| compound | symmetry | case | theory | Bayesian error estimate for the CO adsorption energy (BEEF-vdW) [eV] |
|---|---|---|---|---|
| Sr<sub>2</sub>Nb<sub>5</sub>O<sub>9</sub> | No. 123 | (001) face | the study of adsorption in BEEF-vdW (on RPBE's structures) | 0.21 |
| Hf<sub>3</sub>FeSi<sub>3</sub> | No. 12 | (001) face, slab: large | the study of adsorption in BEEF-vdW (on RPBE's structures) | 0.18 |
| MgZnSn | P63mc | (10-12) surface, slab: large | the study of adsorption in BEEF-vdW (on RPBE's structures) | 0.13 |
| Pt7Ge | Fm-3m | (111) surface | the study of adsorption in BEEF-vdW (on RPBE's structures) | 0.22 |